Within harmonic transition-state theory on optB88-vdW//rev-vdW-DF2, N2H4* → NH2NH* + H* on Ru(0001) with 1.9 chd per nm² (1.59 nm² cell, chd: 1,3-cyclohexadiene) (remark: the same calculation in rev-vdW-DF2 missed its lab check on clean surfaces' barriers) is found to have a 200 °C forward rate constant, log10(k/s⁻¹) of 7.4, a 300 °C forward rate constant, log10(k/s⁻¹) of 8.5, a 400 °C forward rate constant, log10(k/s⁻¹) of 9.3 and a log10 k_b (s⁻¹ per site, unit coverages) at 300 °C of 1.7.

CH2C(O)CHC(CH)O* + O* → CHC(O)CHC(CH)O* + OH* on Ir(100) was studied in harmonic transition-state theory on RPBE//rev-vdW-DF2, where its 200 °C forward rate constant per site at unit coverages, log10(k/s⁻¹) equals 1.0, its 300 °C forward rate constant per site at unit coverages, log10(k/s⁻¹) equals 3.1, its 400 °C forward rate constant per site at unit coverages, log10(k/s⁻¹) equals 4.6 and its log10 k_b (s⁻¹ per site, unit coverages) at 300 °C equals 1.1.

Within harmonic transition-state theory on RPBE//rev-vdW-DF2, the reaction Ni(Me-amd)2* → Ni(Me-amd)* + Me-amd* on Al/Ni-terminated NiAl(110) precovered with 1.8 CH3CH(CH2)CH3 per nm² (1.64 nm² cell, Me-amd: N,N'-dimethylacetamidinate) (remark: may be too fast, as any rise to the separated fragments isn't counted) is found to have a 200 °C forward rate constant, log10(k/s⁻¹) of 7.2, a 300 °C forward rate constant, log10(k/s⁻¹) of 8.5, a 400 °C forward rate constant, log10(k/s⁻¹) of 9.4 and a log10 of the reactive uptake coefficient at 300 °C, excluding site blocking by the layer of -7.1.

the reaction N2* → 2 N* on Al-terminated D023-ZrAl3(110) was studied in harmonic transition-state theory on RPBE//rev-vdW-DF2, where its 200 °C forward rate constant, log10(k/s⁻¹) equals 10.0, its 300 °C forward rate constant, log10(k/s⁻¹) equals 10.5, its 400 °C forward rate constant, log10(k/s⁻¹) equals 10.9, its log10 k_b (s⁻¹ per site, unit coverages) at 300 °C equals -6.9 and its log10 of the probability of reaction per surface impingement from the gas at 300 °C equals -7.1.

the reaction TiO(CH3CH(CH3)O)* → TiO* + CH3CH(CH3)O* on N/Ti-terminated TiN(100) was studied in harmonic transition-state theory on RPBE//rev-vdW-DF2, where its 200 °C forward rate constant, log10(k/s⁻¹) equals -6.6, its 300 °C forward rate constant, log10(k/s⁻¹) equals -3.2, its 400 °C forward rate constant, log10(k/s⁻¹) equals -0.8 and its log10 k_b (s⁻¹ per site, unit coverages) at 300 °C equals 7.7.

Within harmonic transition-state theory on rev-vdW-DF2, the cleavage of HCO* into CH* and O* on Al/Cu-terminated η2-CuAl(001) (setting with b shortest and a longest) (remark: this method missed its lab check on barriers) is found to have a 200 °C forward rate constant, log10(k/s⁻¹) of 6.6, a 300 °C forward rate constant, log10(k/s⁻¹) of 7.7, a 400 °C forward rate constant, log10(k/s⁻¹) of 8.4 and a log10 k_b (s⁻¹ per site, unit coverages) at 300 °C of -0.9.

Within harmonic transition-state theory on RPBE//rev-vdW-DF2, the reaction Cu(hfac)* + H* → Cu* + Hhfac* on Al/Cu-terminated θ-CuAl2(101) (Hhfac: hexafluoroacetylacetone (enol), hfac: hexafluoroacetylacetonate) (remark: the saddle is only one stage's, and another may be higher; a lower path, on which other bonds change too, may exist; the barrier may be far too high, as the path may not begin at the reactant's lowest pose; DFT didn't follow the whole path) is found to have a 200 °C forward rate constant per site at unit coverages, log10(k/s⁻¹) of -9.2, a 300 °C forward rate constant per site at unit coverages, log10(k/s⁻¹) of -5.3, a 400 °C forward rate constant per site at unit coverages, log10(k/s⁻¹) of -2.5 and a log10 k_b (s⁻¹ per site, unit coverages) at 300 °C of -1.8.

the reaction CH3OH* → CH3* + OH* on Rh(211) precovered with 1.7 (MeCp) per nm² (periodic surface cell of 1.78 square nanometres) was studied in harmonic transition-state theory on rev-vdW-DF2 (remark: this method missed its lab check on clean surfaces' barriers; the layer has a lower arrangement that the search missed; a lower path, on which other bonds change too, may exist), where its 200 °C forward rate constant, log10(k/s⁻¹) equals -3.3, its 300 °C forward rate constant, log10(k/s⁻¹) equals -0.5, its 400 °C forward rate constant, log10(k/s⁻¹) equals 1.5, its log10 k_b (s⁻¹ per site, unit coverages) at 300 °C equals -9.7 and its log10 of the reactive uptake coefficient at 300 °C, excluding site blocking by the layer equals -9.9.

Within harmonic transition-state theory on r²SCAN+rVV10//rev-vdW-DF2, WF6* → WF5* + F* on the Si-terminated tetragonal WSi2(112) surface with 3.2 N(CH3)2/nm² preadsorbed (periodic surface cell of 1.24 square nanometres) (remark: the same calculation in rev-vdW-DF2 missed its lab check on clean surfaces' barriers; may be too fast, as any rise to the separated fragments isn't counted) is found to have a 200 °C forward rate constant, log10(k/s⁻¹) of 8.0, a 300 °C forward rate constant, log10(k/s⁻¹) of 8.7 and a 400 °C forward rate constant, log10(k/s⁻¹) of 9.3.

Within harmonic transition-state theory on RPBE//rev-vdW-DF2, HF* → F* + H* on IrAl(110) (Al/Ir-terminated) with 11.7 F/nm² preadsorbed (periodic surface cell of 1.02 square nanometres) (remark: the surface itself rearranges; the layer rearranges into a lower form than its reference; the layer has a lower arrangement that the search missed; counts from the reactant's rearranged layer; the top may be too high, as its layer is in a higher form than the reactant's; may include a further rebuilding of the surface) is found to have a 200 °C forward rate constant, log10(k/s⁻¹) of 6.9, a 300 °C forward rate constant, log10(k/s⁻¹) of 8.0 and a 400 °C forward rate constant, log10(k/s⁻¹) of 8.9.

the surface reaction SiIOH_ads → OH_ads + SiI_ads on tetragonal MoSi2(112), Si termination was studied in harmonic transition-state theory on RPBE//rev-vdW-DF2, where its 200 °C forward rate constant, log10(k/s⁻¹) equals 8.2, its 300 °C forward rate constant, log10(k/s⁻¹) equals 9.0 and its 400 °C forward rate constant, log10(k/s⁻¹) equals 9.5.

the surface dissociation step CH2C(CH)CH2* + * → CH2C(CH)CH* + H* on Al/Ru-terminated RuAl(110) was studied in harmonic transition-state theory on RPBE//rev-vdW-DF2, where its 200 °C forward rate constant, log10(k/s⁻¹) equals 7.1, its 300 °C forward rate constant, log10(k/s⁻¹) equals 8.1, its 400 °C forward rate constant, log10(k/s⁻¹) equals 8.9 and its log10 k_b (s⁻¹ per site, unit coverages) at 300 °C equals 8.4.

Within harmonic transition-state theory on optB88-vdW//rev-vdW-DF2, the elementary step Al(CH3)Cl* + * → AlCl* + CH3* on Co(0001) (remark: the same calculation in rev-vdW-DF2 missed its lab check on barriers) is found to have a 200 °C forward rate constant, log10(k/s⁻¹) of 7.8, a 300 °C forward rate constant, log10(k/s⁻¹) of 8.5, a 400 °C forward rate constant, log10(k/s⁻¹) of 9.0 and a log10 k_b (s⁻¹ per site, unit coverages) at 300 °C of 8.4.

Within harmonic transition-state theory on optB88-vdW//rev-vdW-DF2, the reaction NH3* → NH2* + H* on Si/Ti-terminated Ti5Si3(0001) (remark: the same calculation in rev-vdW-DF2 missed its lab check on barriers; the program warned about an electronic state) is found to have a 200 °C forward rate constant, log10(k/s⁻¹) of 6.6, a 300 °C forward rate constant, log10(k/s⁻¹) of 7.6, a 400 °C forward rate constant, log10(k/s⁻¹) of 8.4, a log10 k_b (s⁻¹ per site, unit coverages) at 300 °C of -7.5 and a log10 of the probability of reaction per surface impingement from the gas at 300 °C of 0.0.

Within harmonic transition-state theory on rev-vdW-DF2, the reaction H2* → 2 H* on Si-terminated CoSi2(111) precovered with 10.8 H per nm² (1.12 nm² cell) (remark: this method missed its lab check on clean surfaces' barriers) is found to have a 200 °C forward rate constant, log10(k/s⁻¹) of 0.5, a 300 °C forward rate constant, log10(k/s⁻¹) of 2.1, a 400 °C forward rate constant, log10(k/s⁻¹) of 3.2, a log10 k_b (s⁻¹ per site, unit coverages) at 300 °C of 1.0 and a log10 of the reactive uptake coefficient at 300 °C, excluding site blocking by the layer of -9.7.

Within harmonic transition-state theory on rev-vdW-DF2, the reaction HCOOH* → CHOH* + O* on Mo(110) precovered with 4.5 N(CH3)2 per nm² (1.12 nm² cell) (remark: this method missed its lab check on clean surfaces' barriers; the layer rearranges into a higher form than its reference, and a lower one may exist) is found to have a 200 °C forward rate constant, log10(k/s⁻¹) of 9.8, a 300 °C forward rate constant, log10(k/s⁻¹) of 10.3, a 400 °C forward rate constant, log10(k/s⁻¹) of 10.7 and a log10 k_b (s⁻¹ per site, unit coverages) at 300 °C of -3.1.

Within harmonic transition-state theory on optB88-vdW//rev-vdW-DF2, the reaction Pt(PF3)* → Pt* + PF3* on Si-terminated PtSi(011) (axes b < a < c) precovered with 12.7 Pt per nm² (periodic surface cell of 1.58 square nanometres) (remark: the same calculation in rev-vdW-DF2 missed its lab check on clean surfaces' barriers; the surface itself rearranges; the layer rearranges into a lower form than its reference; an adsorbed state may be short-lived; the layer has a lower arrangement that the search missed; the barrier may be far too high, as the path may not begin at the reactant's lowest pose; counts from the reactant's rearranged layer; the top may be too high, as its layer is in a higher form than the reactant's; the layer is metastable; only an estimate, as no saddle converged) is found to have a 200 °C forward rate constant, log10(k/s⁻¹) of 6.1, a 300 °C forward rate constant, log10(k/s⁻¹) of 7.1 and a 400 °C forward rate constant, log10(k/s⁻¹) of 7.8.

Ni(CH2CHCH2)2* → Ni(CH2CHCH2)* + CH2CHCH2* on the Ni/Si-terminated NiSi(111) surface with 7.8 preadsorbed Ni atoms/nm² (periodic surface cell of 1.16 square nanometres) was studied in harmonic transition-state theory on optB88-vdW//rev-vdW-DF2 (remark: the same calculation in rev-vdW-DF2 missed its lab check on clean surfaces' barriers; an adsorbed state may be short-lived; the barrier may be far too high, as the path may not begin at the reactant's lowest pose; may be too fast, as any rise to the separated fragments isn't counted), where its 200 °C forward rate constant, log10(k/s⁻¹) equals 8.5, its 300 °C forward rate constant, log10(k/s⁻¹) equals 9.3 and its 400 °C forward rate constant, log10(k/s⁻¹) equals 9.8.

the elementary step CH3CHOH* + * → CH2CHOH* + H* on Pt(111) was studied in harmonic transition-state theory on rev-vdW-DF2 (remark: this method missed its lab check on barriers), where its 200 °C forward rate constant, log10(k/s⁻¹) equals 6.0, its 300 °C forward rate constant, log10(k/s⁻¹) equals 7.1, its 400 °C forward rate constant, log10(k/s⁻¹) equals 7.9 and its log10 k_b (s⁻¹ per site, unit coverages) at 300 °C equals 5.1.

Within harmonic transition-state theory on rev-vdW-DF2, the reaction Al(CH3)2Cl* → Al(CH3)2* + Cl* on Al-terminated γ-TiAl(110) precovered with 6.6 I per nm² (periodic surface cell of 1.37 square nanometres) (remark: this method missed its lab check on clean surfaces' barriers; the surface itself rearranges; the layer rearranges into a higher form than its reference, and a lower one may exist; an adsorbed state may be short-lived; may include a further rebuilding of the surface; may be too fast, as any rise to the separated fragments isn't counted) is found to have a 200 °C forward rate constant, log10(k/s⁻¹) of 4.7, a 300 °C forward rate constant, log10(k/s⁻¹) of 6.0 and a 400 °C forward rate constant, log10(k/s⁻¹) of 6.9.

COOH* dissociation to CO2* + H* over Si-terminated HfSi(210) (lattice constants b < c < a) was studied in harmonic transition-state theory on RPBE//rev-vdW-DF2, where its 200 °C forward rate constant, log10(k/s⁻¹) equals 8.9, its 300 °C forward rate constant, log10(k/s⁻¹) equals 9.6, its 400 °C forward rate constant, log10(k/s⁻¹) equals 10.1 and its log10 k_b (s⁻¹ per site, unit coverages) at 300 °C equals 2.1.